First-principles data

| compound | system | method | remark | In 1s binding energy shift in the initial-state approximation, relative to the In mean in the pristine film [eV] | initial-state ΔBE(In 1s) vs. the same atom without the defect [eV] |
|---|---|---|---|---|---|
| underdense amorphous InGaZnO4 of density 4.75 g/cm³ | In atom (bonded to 5 O; 3.73 Å from the defect) at an O vacancy holding one H (charge -1; as H on metal; the missing O was bonded to 2 In, 1 Ga and 1 Zn; nearest metals Zn at 2.1 Å, Ga at 2.2 Å, In at 2.6 Å, Ga at 3.2 Å and In at 3.2 Å) | r²SCAN | not checked against measurements; a learned potential made the glass; it may ionize in a larger cell; metals trap two of the electrons, and in HSE06 such forms are almost never as stable as charge +1; includes a lasting rearrangement of the glass; without the cell's charged background, about 0.2 eV higher per unit of positive charge; with the core hole its sign may differ | -0.15 | 0.11 |